DFT results

According to PBEsol ΔSCF on r²SCAN+rVV10 geometries, a surface O atom (bonded to H and Si, and to Hf of the adsorbate; 0.1 Å above the adsorbate-free surface's top heavy atom) beside the adsorbed product of the step O-Hf(NEtMe)2(OH)* + H2O → O-Hf(NEtMe)(OH)2* + HNEtMe (earlier: Hf(NEtMe)4 binds at O-H and loses NEtMe as HNEtMe, then H2O replaces the grafted group's NEtMe with OH, releasing HNEtMe) on hydroxylated α-cristobalite SiO₂(101) (single silanols, 4.9 OH/nm²) (coverage 0.61 × 10¹⁴ cm⁻²) (remark: its lab check passed, but had no case like this; the product may have lower forms) has an O 1s core-level binding energy (CLBE, from the surface's pre-adsorption vacuum level, aligned to one measured peak) of 539.37 eV and a ΔEB(O 1s) relative to the substrate line of 1.43 eV.
At the r²SCAN + SOC level, IrNbSi (Pnma, orthorhombic) (r²SCAN meta-GGA geometry, axes labelled c, a, b from longest to shortest) shows a mean Fermi velocity vF of 3.01 ×10⁵ m/s.
At the HSE06-D3(BJ)//r²SCAN+rVV10 level, the etch step (*Si)2(*SiF)SiF + HF(g) → (*Si)2SiF2 + *SiHF (HF breaking the Si-Si dimer bond; biaxially strained by -2%) on Si(100)-2×1 with the dangling bond of every dimer atom saturated by one F (computational cell spanning 1.14 nm² in the surface plane) (remark: its k-points omit Γ, so the gap may be too wide) shows a calculated electronic band gap of the thin slab prior to the step, with surface states included of 1.87 eV, a slab valence band maximum (VBM) including surface states, relative to vacuum, before reaction of -6.96 eV, an E_LUMO (slab, before reaction, vs. vacuum) of -5.09 eV, a calculated E_gap (thin slab, incl. surface states, TS) of 1.84 eV and a calculated band gap of the thin slab with adsorbed products, including surface states of 1.84 eV.
According to rev-vdW-DF2, solid Al(iPr-guan)2H (4 formula units per primitive cell of the P21/c molecular crystal) has a calculated density of 1.108 g/cm3 and a unique-axis length of 8.946 angstrom.
According to DFT (r2SCAN), a Zn atom (bonded to 5 O; 2.96 Å from the defect) at interstitial H (charge -1; as H on metal; nearest metals In at 1.9 Å, In at 1.9 Å, In at 2.8 Å, Zn at 3.0 Å and Zn at 3.2 Å) in amorphous oxide with a metal composition of In:Ga:Zn = 5:1:6 (remark: not checked against measurements; a learned potential made the glass; usually not the lowest form at this charge; without the cell's charged background, about 0.2 eV higher per unit of positive charge; with the core hole its sign may differ) has an initial-state Zn 1s core-level shift (CLS) from the mean Zn binding energy in the defect-free film of 0.23 eV and an initial-state ΔBE(Zn 1s) vs. the same atom without the defect of 0.38 eV.
According to RPBE//rev-vdW-DF2, the reaction NiCp2(g) + SiH3N(CH3)2(g) → NiSi(s) + 2 CpH(g) + CH3NCH2(g) + H2(g) (remark: this method missed its lab check, putting depositions too far uphill) has an electronic reaction energy ΔEr of -0.70 eV, a thermodynamic driving force as ΔG of reaction at 200 °C, each gas at 1 bar of -2.04 eV, a thermodynamic driving force as ΔG of reaction at 300 °C, each gas at 1 bar of -2.30 eV and a thermodynamic driving force as ΔG of reaction at 400 °C, each gas at 1 bar of -2.56 eV.
At the DFT-PBEsol level, NiLuB₄ (Pbam, orthorhombic) (geometry optimized at the r²SCAN level, axis convention c < a < b) shows a ρ₀λ product along a (constant mean free path approximation) of 18.4 ×10⁻¹⁶ Ω m², a ρλ along the b axis at constant λ of 31.3 ×10⁻¹⁶ Ω m², a product of bulk resistivity and electron mean free path for current along c, with constant mean free path of 10.9 ×10⁻¹⁶ Ω m² and a ρλ product (constant mean free path, from the direction-averaged conductivity) of 16.8 ×10⁻¹⁶ Ω m².
According to optB88-vdW//rev-vdW-DF2, Ru(cyclo[CH₂CHCHCHCHCH])(C₆H₆)/Ru(101̄5) (remark: the same calculation in rev-vdW-DF2 missed its lab check) has a formation energy relative to Ru(s), CH₄(g) and H₂(g) of 8.41 eV.
At the rev-vdW-DF2 level, the surface reaction CHCCHCHCHO_ads → CHCCHCHCO_ads + H_ads on single-crystal Mo(110) (remark: this method missed its lab check) shows a barrier height from the adsorbed reactant to the transition state of 0.28 eV and a transition-state energy referenced to the vapour-phase reactant of -5.94 eV.
According to CCSD(T)//ωB97X-D3(BJ), gas-phase AlCl₃⁺ production via e⁻ + AlCl₃(OH₂) → AlCl₃⁺ + H₂O + 2e⁻ (remark: not checked against measurements) has a thermochemical threshold at 0 K of 12.65 eV.
According to r²SCAN ΔSCF, an O atom (neighbours Zn at 1.92 Å (which has 4 O), In at 2.15 Å (5 O), In at 2.39 Å (6 O), In at 2.41 Å (6 O)) in amorphous In-Zn oxide (In:Zn = 1:1) (defect-free, quenched sample 4) (remark: not checked against measurements; a learned potential made the glass) has an O 1s core-level binding energy shift relative to the O average in the defect-free film of -0.37 eV.
At the HISS + transition-state theory with a kT/h prefactor level, a Si dangling bond (backed by three Si) near the interface of SiO2 on Si0.75Ge0.25(001) strained to Si (0.8 Å into the Si0.75Ge0.25 from interface 2, total charge 0, reaction: Si-H → bare Si + H on a nearby anion) (remark: one path at one site in one model; the same calculation in HSE06 missed its lab check) shows a base-10 logarithm of the zero-point-corrected forward rate in s⁻¹ at 125 °C of -25.5 and a base-10 logarithm of the zero-point-corrected forward rate in s⁻¹ at 400 °C of -9.6.
At the optB88-vdW//rev-vdW-DF2 level, CH₃ adsorbed on CH₃-covered Ir(111) (initial coverage 7.8 per nm²) (1.03 nm² of surface per periodic cell) (remark: the same calculation in rev-vdW-DF2 missed its lab check on clean surfaces) shows an adsorption energy, with more negative values meaning stronger binding of -1.06 eV and a change in adsorption energy relative to the clean surface (positive = weaker binding) of 1.13 eV.
At the RPBE//r²SCAN+rVV10 level, the removal of one surface atom as AlO(g) on clean RuAl(110) surface after uptake of 12.0 O atoms/nm² (simulation cell with a 1.00 nm² cross-section parallel to the surface) (remark: not checked against measurements; a rebuilt layer, which a real surface needn't reach; an upper bound; r2SCAN+rVV10's magnetism here may be an artefact; this coverage is unstable against its neighbours, or a lower structure was missed) shows an E_removal (easiest site found, any ligands from the surface) of 6.94 eV.
At the transition-state theory on RPBE//r²SCAN+rVV10 level, the etch step (*Si)2(*SiH)Ge(OH) + H2O(g) → (*Si)2Ge(OH)2 + *SiH2 (H2O breaking the Ge-Si dimer bond) on (2×1) Si₀.₅Ge₀.₅(100) with one hydrogen atom chemisorbed on each atom of the surface dimers (1.22 nm² slab cell, reaction at the Ge with starting bonds of 1.81 Å to O and 2.40, 2.42 and 2.46 Å to Si, of which the 2.46 Å one is cleaved) (remark: r2SCAN+rVV10 missed its lab check on barriers; one random arrangement of the alloy) shows a log base 10 of the number of barrier crossings per second per open site from the gas at 25 °C and 1 Torr of -22.3, a log base 10 of the number of barrier crossings per second per open site from the gas at 250 °C and 1 Torr of -11.8 and a log base 10 of the number of barrier crossings per second per open site from the gas at 600 °C and 1 Torr of -6.0.
At the r²SCAN with semicore states level, an O atom (bonded to 2 In, 1 Ga and 1 Zn at 1.84 to 2.35 Å) in amorphous InGaZnO₄ quenched at 270 K/ps (sample 4, generated by quenching, no defect introduced) (remark: such values missed their lab check; a learned potential made the glass) shows a NQCC C_Q for ¹⁷O of -1.78 MHz.
At the DFT (r2SCAN) level, a C dopant on an O site in ordered Hf₀.₅Zr₀.₅O₂ (Pc, monoclinic) (-2 charge state, polar o-phase, Hf and Zr ordered on alternate (001) planes, O site with O–Hf = 2.12–2.24 Å (×2) and O–Zr = 2.15–2.26 Å (×2)) (remark: such values missed their lab check, which had only other elements) shows a Zr 3d binding energy shift from the defect-free crystal in the initial-state approximation, for one atom 2.1 Å from the defect centre (lower value of 2 site types at this distance) of -1.22 eV, a Zr 3d BE(defective) − BE(pristine), initial state only, single atom, higher-valued of 2 kinds of site at 2.1 Å from the defect centre of -1.06 eV and an initial-state Zr 3d core-level shift ΔEB with respect to the perfect crystal for the atom at 4.5 Å from the defect centre of -0.42 eV.
According to DFT (r2SCAN), Si in an interstitial position in zinc-blende boron phosphide (F4̄3m, cubic) (uncharged) has a minimum silicon–boron separation r_min of 1.89 angstrom, a Si–B stretching force constant for the nearest B atom of 15.7 eV/Å², a minimum silicon–phosphorus separation r_min of 2.06 angstrom, a Si–P stretching force constant for the nearest P atom of 18.7 eV/Å², a distance from Si to each of its 2nd to 3rd closest B neighbors of 2.24 angstrom and a bond-stretching force constant between silicon and each of its 2nd to 3rd closest boron atoms of 3.2 eV/Å².
At the RPBE//rev-vdW-DF2 level, SiFI₃(ads) → SiFI₂(ads) + I(ads) on Si-terminated RhSi(011) (MnP type, axes b < a < c) (remark: no saddle, as the path falls straight to the products) shows an energy of the highest point on the proposed path relative to the gas-phase reactant of 0.34 eV.
According to TASK on r²SCAN+rVV10 geometries, hexagonal 2H-MoS₂ (P63/mmc) with Mo sites 2% occupied by Nb (3.7×10²⁰ dopants/cm³) (layered crystal in bulk form, neutral dopant superlattice, r2SCAN+rVV10 cell parameters of the undoped host, SOC excluded) (remark: the same calculation in HSE06 missed its lab check) has a hole optical effective mass of 0.765 m_e and a plasma energy Ep without background dielectric screening of 0.816 eV.
At the DFT (r2SCAN) level, hexagonal layered GaN with the atomic layers fixed flat (lattice-matched in plane to wurtzite (0001), biaxially strained by -2%) (remark: not checked against measurements) shows an a-axis lattice parameter of 3.120 angstrom and a unit-cell parameter c of 5.403 angstrom.
According to PBE0-D3(BJ)/SMD//B3LYP-D4, the aqueous cleavage of the B-O bond of B(OH)2-OSi(OH)3 (a cluster model of borosilicate glass) by HF2⁻ with NH4⁺ (associative mechanism, 3 additional explicit waters, preformed etchant complex at 1 mol/L) (remark: this method missed its lab check) has a product-complex free energy at 25 °C, referenced to the free reactants of -13.5 kJ mol⁻¹.
According to harmonic transition-state theory on rev-vdW-DF2, the CuAl₂(001) surface reaction C₂H₅* → C₂H₄* + H* (θ phase, Al-terminated slab, 10.9 at./nm² of preadsorbed N) (1.46 nm² of surface per periodic cell) (remark: this method missed its lab check on clean surfaces' barriers; the surface itself rearranges; may include a further rebuilding of the surface) has a lg(k_fwd/s⁻¹) at 200 °C of -1.8, a lg(k_fwd/s⁻¹) at 300 °C of 0.7, a lg(k_fwd/s⁻¹) at 400 °C of 2.5 and a log10 of the reverse rate constant in s⁻¹ at 300 °C, per site at unit coverages of 9.7.
At the rev-vdW-DF2 level, an adlayer of CH3C on Si/Ti-terminated C54-TiSi2(131) (axes a < b < c) (1.11 nm² cell) (remark: not checked against measurements; a forced packing, past saturation) shows an average formation energy per adsorbate at a coverage of 10.9 nm⁻², relative to gas-phase CH₄ and H₂ of 2.29 eV.
According to rev-vdW-DF2, the B adatom defect in free-standing monolayer WSe₂ (2H phase) (remark: the same atoms are lower as another defect; such values missed their lab check) has a (0/+) charge transition level above the VBM of 0.76 eV, a donor ionization energy (0/+) of 0.84 eV, an ε(+1/0) vs. vacuum of -4.56 eV, an acceptor ionization energy (−/0) of 1.49 eV, a (−/0) charge transition level below the CBM of 0.11 eV and an ε(0/-1) vs. vacuum of -3.83 eV.
At the RPBE + defect scattering theory level, off-center substitutional Si at the Lu site in lutetium monosilicide (Cmcm, orthorhombic) (remark: not checked against measurements) shows an average residual resistivity per at.% over crystal directions, dilute limit of 41.8 μΩ cm per at.%.
At the PBE0-D3(BJ)//ωB97X-D3(BJ) level, the gas-phase dissociative ionization e⁻ + ZnMe(OCH2CF3) → ZnMe⁺ + OCH2CF3 + 2 e⁻ (remark: not checked against measurements) shows a thermochemical threshold at 0 K of 11.09 eV.
According to DFT (r2SCAN), Si3Ge (P-4m2) with Al on 0.694% of the Si sites (2.5×10²⁰ cm⁻³) (ordered alloy, periodic array of neutral dopants, site beside 2 Si and 2 Ge, at the undoped r2SCAN lattice, site symmetry mm2, no spin-orbit coupling) (remark: not checked against measurements; another form is close in energy, and other methods may prefer it) has a zone-folding-corrected Fermi velocity ratio vF(doped)/vF(undoped band) of 0.98, a spectral weight of the unfolded band at the Fermi surface of 94 %, a contribution of aluminum orbitals to the band on the Fermi surface (FS) of 1.3 % and a projected weight of the undoped band on the atom to be replaced, at the Fermi surface of 0.5 %.
According to ωB97M-V/SMD//B3LYP-D4, the aqueous cleavage of the Ge-O bond of Ge(OH)2F-OGe(OH)3 (a cluster model of GeO2) by H2O2 (keeping its O-O bond) (3 further explicit waters, etchant at 1 mol/L, associative path) (remark: this method missed its lab check) has a reactant complex (RC) electronic energy relative to infinitely separated reactants of -65.7 kJ mol⁻¹, a ΔE_elec of TS1 (Ge–O formation, H transfer) vs. separated reactants of -44.5 kJ mol⁻¹, an electronic energy of the first intermediate (adduct) relative to the separated reactants of -55.6 kJ mol⁻¹, a ΔE(TS2, H transfer) relative to separated reactants of -36.5 kJ mol⁻¹, a ΔE_elec of INT2 (adduct) vs. separated reactants of -42.9 kJ mol⁻¹ and a third-step (Ge–O bond scission) transition-state electronic energy relative to the reactants at infinite separation of -36.9 kJ mol⁻¹.
According to r²SCAN + harmonic transition-state theory, a Si dangling bond (backed by two Si and one O) near the interface of HfO2/SiO2 on Si(001) (0.6 Å into the Si from interface 1, the upper (001) face of Si against SiO2, total charge 0, reaction: Si-H + H2O → Si-OH + H2) (remark: one path at one site in one model; only H's modes are counted, with one too many at the saddle; no tunnelling; not checked against measurements) has a kH/kD for the forward reaction at 125 °C of 1.0 and a kH/kD for the forward reaction at 400 °C of 1.0.
At the r²SCAN+rVV10 level, B1-phase GaN with Sc occupying 29.2% of cation sites (σ = 0, single SQS configuration, Ga₃₄Sc₁₄N₄₈) shows an a-axis lattice parameter of 4.302 angstrom.
At the HSE06 + one-dimensional multiphonon theory level, C in an interstitial position in monoclinic hafnia (N↑ − N↓ equivalent to 1 μB at q = +1 and 0 μB at q = 0) (remark: near or past the s-wave limit, so it only shows fast capture; such values missed their lab check badly, and real capture can be far faster) shows an electron capture cross section by direct multiphonon emission at 300 K for the defect in charge state +1 of 1.4e-14 cm², an electron capture cross section by direct multiphonon emission at 150 K for the defect in charge state +1 of 1.9e-14 cm², an electron capture cross section by direct multiphonon emission at 450 K for the defect in charge state +1 of 1.3e-14 cm², a Cn (300 K, direct multiphonon capture, defect charge q = +1 before capture) of 1.3e-07 cm³/s and an activation energy of the electron capture cross-section near 300 K, charge state +1 of -0.01 eV.